Calculated properties

compound; symmetry; system; functional; surface energy [J/m2]
SrTiO₃ (strontium titanate); R3̄c, No. 167; (101̄4) surface plane; r²SCAN; 1.18